First-principles data

formula & system & theory & remark & result \\
\hline
a-In-Zn-O (cation ratio In:Zn = 1:5) & O atom (bonded to 1 In and 3 Zn; 3.10 Å from the defect) at interstitial H (charge -1; as H on metal; nearest metals In at 1.8 Å, Zn at 1.8 Å, Zn at 2.8 Å, Zn at 2.9 Å and Zn at 3.0 Å) & HSE06 on r2SCAN geometries & such values missed their lab check; a learned potential made the glass; usually not the lowest form at this charge & ¹⁷O quadrupolar coupling constant C_Q -2.25 MHz \\
amorphous In-Ga-Zn oxide (In:Ga:Zn = 2:1:3) & O atom (neighbours Ga at 1.95 Å (which has 5 O), Zn at 2.11 Å (3 O), In at 2.34 Å (5 O), In at 2.36 Å (6 O), In at 2.46 Å (5 O); 2.1 Å from the defect) at an O vacancy (charge 0; the missing O was bonded to 2 In and 1 Zn; nearest metals Zn at 1.3 Å, In at 2.1 Å, In at 2.2 Å, Ga at 2.9 Å and Ga at 3.0 Å) & LAK on r2SCAN geometries & such values missed their lab check; a learned potential made the glass; the sign means little, as η is near 1 & ¹⁷O quadrupolar coupling constant C_Q -2.13 MHz; EFG tensor asymmetry 0.82 \\